DFT results

We ran DD-RSH-CAM on vanadium on the lithium site in ferroelectric lithium metaniobate (remark: less sure for a partly filled d or f shell; this method missed its lab check) and found that its (1+/0) donor level above the valence band is 5.38 eV and its donor ionization energy (1+/0) is 0.82 eV. When a Ga atom (bonded to 4 O at 1.82 to 1.85 Å) in amorphous Ga-Zn-O with Ga:Zn = 1:1 (quenched, defect-free, sample ID 8) is calculated with r2SCAN (remark: such values missed their lab check; a learned potential made the glass; the sign means little, as η is near 1), the ⁷¹Ga C_Q is -12.1 MHz and the electric-field-gradient (EFG) asymmetry η is 0.91.